Computed values

Task: estimate the r²SCAN result for Y2P (R-3m).
Answer: resistivity at 300 K of a square wire 8 nm wide in r2SCAN 44.3 μΩ cm and product of density and phonon-limited resistivity at 300 K 157.8 μΩ cm g/cm³

Q: What does r²SCAN give for Ac3InN (Pm-3m)?
A: The resistivity at 300 K of a square wire 8 nm wide in r2SCAN is 59.5 μΩ cm.

Q: What does r²SCAN give for HfCu2Be3 (P6/mmm)?
A: The resistivity at 300 K of a square wire 8 nm wide in r2SCAN is 16.9 μΩ cm.

Q: What does r²SCAN give for RuRhAl2 (Fm-3m)?
A: The resistivity at 300 K of a square wire 8 nm wide in r2SCAN is 12.7 μΩ cm.

Q: What does r²SCAN give for Ti3TcH4 (P4/mmm)?
A: The resistivity at 300 K of a square wire 8 nm wide in r2SCAN is 41.7 μΩ cm.

Q: What does r²SCAN give for SrCu2Ga2 (I4/mmm)?
A: The resistivity at 300 K of a square wire 8 nm wide in r2SCAN is 24.5 μΩ cm.

Task: estimate the r²SCAN result for Li3Ni2Si2 (R-3m).
Answer: resistivity at 300 K of a square wire 8 nm wide in r2SCAN 17.1 μΩ cm

Task: estimate the r²SCAN result for LaRhH3 (Pm-3m).
Answer: resistivity at 300 K of a square wire 8 nm wide in r2SCAN 23.1 μΩ cm

Task: estimate the r²SCAN result for ScRh2In (Fm-3m).
Answer: resistivity at 300 K of a square wire 8 nm wide in r2SCAN 54.7 μΩ cm

Q: What does r²SCAN give for CaYCdTl (F-43m)?
A: The resistivity at 300 K of a square wire 8 nm wide in r2SCAN is 34.9 μΩ cm.

Task: estimate the r²SCAN result for fluorite-type PtSn2.
Answer: resistivity at 300 K of a square wire 8 nm wide in r2SCAN 23.0 μΩ cm

Task: estimate the r²SCAN result for CrB-type CaSi.
Answer: resistivity at 300 K of a square wire 8 nm wide in r2SCAN 42.3 μΩ cm

Task: estimate the r²SCAN result for NiCuZn (I4mm).
Answer: resistivity at 300 K of a square wire 8 nm wide in r2SCAN 15.1 μΩ cm

Q: What does r²SCAN give for ZrGa2 (Imma)?
A: The resistivity at 300 K of a square wire 8 nm wide in r2SCAN is 56.8 μΩ cm.

Q: What does r²SCAN give for Th3Be2Ge3H (P-62m)?
A: The resistivity at 300 K of a square wire 8 nm wide in r2SCAN is 87.2 μΩ cm.

Task: estimate the r²SCAN result for Li2PdF (R-3m).
Answer: resistivity at 300 K of a square wire 8 nm wide in r2SCAN 9.9 μΩ cm

Task: estimate the r²SCAN result for Zr5Pb3Te (P63/mcm).
Answer: resistivity at 300 K of a square wire 8 nm wide in r2SCAN 75.4 μΩ cm

Q: What does r²SCAN give for Ca2Pd3Ge (R-3m)?
A: The resistivity at 300 K of a square wire 8 nm wide in r2SCAN is 22.2 μΩ cm.

Q: What does r²SCAN give for Sc3CBi (Pm-3m)?
A: The resistivity at 300 K of a square wire 8 nm wide in r2SCAN is 51.6 μΩ cm.

Q: What does r²SCAN give for LiCa2Pd2 (Immm)?
A: The resistivity at 300 K of a square wire 8 nm wide in r2SCAN is 13.1 μΩ cm.

Task: estimate the r²SCAN result for Li2NiGa (F-43m).
Answer: resistivity at 300 K of a square wire 8 nm wide in r2SCAN 19.1 μΩ cm

Q: What does r²SCAN give for MgB (P63/mmc)?
A: The resistivity at 300 K of a square wire 8 nm wide in r2SCAN is 20.2 μΩ cm.

Q: What does r²SCAN give for Li2Ni4AlSi (P4/mmm)?
A: The resistivity at 300 K of a square wire 8 nm wide in r2SCAN is 13.0 μΩ cm.

Q: What does r²SCAN give for BaNiSn3 (I4mm)?
A: The resistivity at 300 K of a square wire 8 nm wide in r2SCAN is 39.6 μΩ cm.